{"formula": "freestanding ZrO2 membrane with (101) faces and 6 cation layers, derived from the tetragonal P42/nmc polymorph", "case": "indexed on a 3.6 × 3.6 × 5.2 Å cell, bare, doped with 1 Ti for Zr per 45 Å² cell, dopants in the outermost cation layer", "xc": "r2SCAN on r2SCAN+rVV10 geometries", "remark": "the same calculation in r2SCAN+rVV10 missed its lab check", "Ti segregation energy relative to the film centre (negative if favourable) [eV per Ti]": -0.061}
{"formula": "amorphous indium gallium zinc oxide with an atomic ratio of In:Ga:Zn = 2:1:1", "case": "O vacancy (charge +1; the missing O was bonded to 2 In and 2 Zn; nearest metals In at 2.1 Å, Zn at 2.2 Å, In at 2.3 Å, Zn at 2.5 Å and Zn at 3.5 Å)", "xc": "LAK on r2SCAN geometries", "remark": "not checked against measurements; a learned potential made the glass; it may ionize in a larger cell; this form is never the stable one in HSE06", "standard deviation of the complete electron paramagnetic resonance line shape from hyperfine coupling to indium, gallium and hydrogen nuclei [mT]": 194.4, "root-mean-square width of the entire electron spin resonance spectrum arising from indium, gallium and hydrogen hyperfine interactions (neglecting the nucleus that broadens it most) [mT]": 72.5, "spin participation ratio (as a fraction of a cell of about 170 atoms)": 0.084}